Simulation summary

[HSE06 at r2SCAN's lattice] diamond (C), complex formed by H in an interstitial position and H in an interstitial position (H_{i}–H_{i}), C3v-symmetric defect, net charge 0: 2nd-shortest H-C bond distance at the defect site = 1.019 angstrom, smallest bond length r(H–C) at the defect centre = 1.013 angstrom